formula, symmetry, case, theory, remark, result
a-Ta2O5 slab with 4.7 surface OH per nm², -, "HfCl4 adsorbed, 1.27 nm² surface unit cell", transition-state theory on optB88-vdW//r2SCAN+rVV10, not checked against measurements; one patch of a glass that a learned potential made; the slab has a lower form, Arrhenius parameter Ea of molecular desorption at 250 °C 1.98 eV; log10 of the rate coefficient for molecular desorption in s⁻¹ at 150 °C -5.7; log10 of the rate coefficient for molecular desorption in s⁻¹ at 250 °C -1.2; log10 of the rate coefficient for molecular desorption in s⁻¹ at 350 °C 1.9; log10 of the rate coefficient for molecular desorption in s⁻¹ at 450 °C 4.0
breakdown of CNH already adsorbed on Al/Ir-terminated IrAl(110) into NH* and adsorbed C, -, -, RPBE//rev-vdW-DF2, not checked against measurements, ΔE_rxn (species adsorbed separately) 1.37 eV
"initially bare Cu(111), after adsorbing 27.3 O per nm²", -, "reaction H2O(g) → O(surface) + H2(g), 0.66 nm² cell", rev-vdW-DF2//r2SCAN+rVV10, "r2SCAN+rVV10 missed its lab check; a rebuilt layer, which a real surface needn't reach; its electronic state is in doubt", mean ΔE_rxn from zero up to this coverage 1.08 eV
TaP (tantalum phosphide), I41md, "freestanding nanowire (growth direction [110], diameter 0.41 nm), wire stoichiometry Ta2P2, 4 atoms in the 1D unit cell, temperature 300 K, axial current flow", r²SCAN, "not checked against measurements; magnetic here, unlike the bulk, perhaps spuriously", "G_ball 2.00 G₀; ballistic conductance per unit area 1.16 ×10¹⁵ S/m²; ballistic conductance per area normalized to the bulk value 21.4; conductivity ratio σ/σ_bulk assuming equal, constant relaxation times 31.3; relative contribution of the higher-conductance spin channel to the ballistic conductance 50 %"
the transition state of the gas-phase ligand exchange NbCl5 + Al(CH3)3 → Nb(CH3)Cl4 + Al(CH3)2Cl, -, "singlet path, step 2 of 2", ωB97X-D3(BJ), -, imaginary frequency magnitude 74 cm^-1; Σq_Hirshfeld (atoms of reactant 1) -0.08 e
the reaction HCN* → CN* + H* on Ru(10-15), -, -, rev-vdW-DF2, not checked against measurements, ΔE_rxn (species adsorbed separately) -0.41 eV
"clean Si(001)-2×1, with its top three layers of Ge", -, "reaction PH3(g) → PH2* + H* (dissociative adsorption) at the two atoms of one dimer (bare Ge and bare Ge), 2.36 nm² cell", transition-state theory on rev-vdW-DF2//r2SCAN+rVV10, r2SCAN+rVV10 missed its lab check on barriers, log10(k/s⁻¹) from the adsorbed state at 800 °C 8.2; log10(k/s⁻¹) from the adsorbed state at 1000 °C 8.9
methylated amorphous SiO2 with 2.8 × 10¹⁴ Si-CH3/cm² and 1.4 × 10¹⁴ OH/cm² (SiOCH model), -, "triethylaluminium adsorbed on a full inhibitor layer of (dimethylamino)trimethylsilane (bound by SiMe3(NMe2) + H* → SiC3H9* + C2H7N; 0.7 per nm²), 1.45 nm² surface unit cell", HSE06-D3(BJ)//r2SCAN+rVV10, not checked against measurements; one patch of a glass that a learned potential made; the slab may have a lower form, "adsorption energy for molecular (undissociated) adsorption, negative if favourable -0.82 eV"
bare RuAl(110) surface, -, "N atom (bonded to 3 C, and to Ru of the surface) of intact adsorbed NMe3, surface coverage 1.00 nm⁻²", RPBE ΔSCF on r2SCAN+rVV10 geometries, not checked against measurements, "core-level N 1s binding-energy shift (relative to N bonded to 3 C in gaseous NMe3, after adding the adsorbate-free surface's work function) 0.03 eV"
gaseous AlH3(PH3), -, -, PBE0-D3(BJ), -, Al-H bond length (central atom to ligand) 1.596 angstrom; Al-P bond length (central atom to ligand) 2.515 angstrom; central Al atomic charge from intrinsic atomic orbitals 0.39 e; net Bader charge on the Al center 2.22 e
low-density a-InGaZnO4 model with ρ = 4.75 g·cm⁻³, -, "O atom (neighbours In at 2.01 Å (which has 5 O), In at 2.09 Å (6 O), In at 2.11 Å (6 O)), non-defective cell, melt-quench realization 6", HSE06 ΔSCF on r2SCAN geometries, not checked against measurements; a learned potential made the glass, ΔBE(O 1s) relative to the O mean in the defect-free film -0.11 eV
neutral hydrolysis of the Ge–H bond of SiGe in aqueous media (cluster model: GeH(SiH3)2–H), -, "pure water, 3 explicit water molecules added, direct reaction, no adduct formed", r2SCAN-D4/SMD//B3LYP-D4, this method missed its lab check; ωB97M-V's barriers for Ge and SiGe are far above those from measured etch rates, Gibbs free energy of activation ΔG‡ at 25 °C for the greatest climb from the reactants or any previously reached minimum 167.7 kJ mol⁻¹; log10 of the per-bond transition state theory rate in s⁻¹ at 25 °C in pure H2O -16.6